## non-crystalline SiO₂ with an areal fluorine density of 4.1 atoms nm⁻², reaction HfCl4 → HfCl3* + Cl* (opening one of the surface's Si-O bonds), 10 Pa gas pressure, 1.45 nm² cell
transition-state theory on HSE06-D3(BJ)//r2SCAN+rVV10 results
remark: r2SCAN+rVV10 missed its lab check on sticking probabilities; one patch of a glass that a learned potential made; the product can fall back, so it assumes a further step that takes 1 s; the slab has a lower form; with estimated vibrations
log₁₀ of the net reaction rate per surface site (s⁻¹) at 150 °C, side reactions ignored: -7.5
log₁₀ of the net reaction rate per surface site (s⁻¹) at 250 °C, side reactions ignored: -6.9
log₁₀ of the net reaction rate per surface site (s⁻¹) at 350 °C, side reactions ignored: -7.8
log₁₀ of the net reaction rate per surface site (s⁻¹) at 450 °C, side reactions ignored: -8.6